At the HSE06 level, an O vacancy near the interface of amorphous Al2O3 on amorphous SiO2 (4.4 Å into the amorphous Al2O3 from interface 1, at a site bonded to 3 Al) (remark: one site in one model; this method missed its lab check) shows an isotropic Al-27 hyperfine coupling of the atom with the most spin (charge state -1) of 428.8 MHz. At the HSE06 level, O vacancy close to the GaN(0001)/Al2O3 interface (3.2 Å into the amorphous Al2O3 from interface 2, the N face, (000-1), of GaN against Al2O3, at a site bonded to 3 Al) (remark: one site in one model; this method missed its lab check) shows an isotropic Al-27 hyperfine coupling of the atom with the most spin (charge state +1) of 777.4 MHz.